DFT results

At the r²SCAN level, Sc5NiPt4 intermetallic (space group P4/mmm) shows a density of states at the Fermi energy of 0.57 per eV per atom.
At the r²SCAN level, Ba3Au3Ga2 intermetallic (space group Cmcm) shows an interband imaginary permittivity ε″ at 0.5 eV of 61, an interband imaginary permittivity ε″ at 0.75 eV of 43, an interband imaginary permittivity ε″ at 1 eV of 31, an interband imaginary permittivity ε″ at 1.25 eV of 23, an interband imaginary permittivity ε″ at 1.5 eV of 17 and an interband imaginary permittivity ε″ at 2 eV of 14.
According to r²SCAN, Fe4Ba2CP3 (space group Amm2) has a magnetization M of 0.0 μB/atom.
At the r²SCAN level, PdInSn3 intermetallic (space group C2/m) shows an unscreened plasma frequency of 4.04 eV, a root mean square (RMS) electron velocity on the Fermi surface of 7.03 ×10⁵ m/s, a product of resistivity and mean free path of 22.7 ×10⁻¹⁶ Ω m², a minimum plasma frequency of 3.42 eV, a ħω_p (max) of 4.61 eV and a ρ0λ along the best axis of 18.2 ×10⁻¹⁶ Ω m².
At the r²SCAN level, Pd3Au8 intermetallic (space group C2/m) shows a real part ε1 of the complex permittivity for 633 nm light of -7.1 and an imaginary permittivity ε″ at 633 nm of 14.
According to r²SCAN, Ca4In2Ga intermetallic (space group R-3m) has a shortest Ca–In distance of 3.24 Å and a shortest Ca–Ga distance of 3.25 Å.
At the r²SCAN level, HfPd5Si (space group P4/mmm) shows a reflectance at a wavelength of 450 nm of 62 %, a reflectance at a wavelength of 550 nm of 58 %, a reflectance at a wavelength of 633 nm of 56 % and a reflectance at a wavelength of 650 nm of 55 %.
According to r²SCAN, Ta3B2P (space group P63/mmc) has an interband imaginary permittivity ε″ at 3 eV of 17 and an interband imaginary permittivity ε″ at 5 eV of 11.